Computed values

Ni₂Co₃Si₁₀ (No. 71), -2% (001) biaxial strain by DFT (r2SCAN) => electronic DOS in a window of about ±0.4 eV centered on the Fermi energy 0.191 states/eV per atom, strain energy 12.20 meV/atom, mean in-plane normal stress in the tension-positive convention -8.007 GPa
Zn3O4 (Fd-3m) by DFT-PBE => electronic DOS in a window of about ±0.4 eV centered on the Fermi energy 0.816 states/eV per atom
NbTiAl10 (R-3) by TPSS => electronic DOS in a window of about ±0.4 eV centered on the Fermi energy 0.469 states/eV per atom
HgSe2 (Pa-3) by SCAN => electronic DOS in a window of about ±0.4 eV centered on the Fermi energy 0.172 states/eV per atom
ZrTa7C8 (I4/mmm), +2.4% biaxial strain in the (001) plane by DFT-PBE => electronic DOS in a window of about ±0.4 eV centered on the Fermi energy 0.306 states/eV per atom
magnetite (ferrosoferric oxide), (001) in-plane biaxial strain of +1.6%, no out-of-plane cell relaxation by DFT-PBE => electronic DOS in a window of about ±0.4 eV centered on the Fermi energy 0.496 states/eV per atom, maximum local spin moment 3.549 μ_B; vs experiment: unstrained Fe3O4 (Fd-3m): ordered moment 3.82 μB (for Fe, A site, polarized neutron diffraction)
V2CN (P-3m1), spins alternating (10-10) planes by DFT-PBE => electronic DOS in a window of about ±0.4 eV centered on the Fermi energy 0.735 states/eV per atom, maximum local spin moment 0.000 μ_B
W₂CsO₆ (No. 227), -1% (001) biaxial strain by DFT-PBE => electronic DOS in a window of about ±0.4 eV centered on the Fermi energy 0.506 states/eV per atom, strain energy 2.669 meV/atom, mean in-plane normal stress in the tension-positive convention -2.502 GPa
nickel digermanide (No. 64), -2% (001) biaxial strain by DFT-PBEsol => electronic DOS in a window of about ±0.4 eV centered on the Fermi energy 0.355 states/eV per atom, mean in-plane normal stress in the tension-positive convention -4.983 GPa
ZnNiO₂ (No. 115) by DFT-PBE (remark: not the ground state) => electronic DOS in a window of about ±0.4 eV centered on the Fermi energy 0.673 states/eV per atom, maximum local spin moment 1.269 μ_B
In₅CuO₈ (No. 216) by DFT-PBEsol => electronic DOS in a window of about ±0.4 eV centered on the Fermi energy 0.215 states/eV per atom
Pb₂Li₇ (No. 65) by DFT (r2SCAN) => electronic DOS in a window of about ±0.4 eV centered on the Fermi energy 0.168 states/eV per atom